| formula | space group | system | functional | avg. dopant–NN distance (7 neighbors) [angstrom] | atomic volume change ΔΩ/Ω$_0$ [%] |
|---|---|---|---|---|---|
| Cu2HfP2 | P-3m1 | O substituting for P, 1 in 12 | GGA-PBEsol | 2.705 | 2.209 |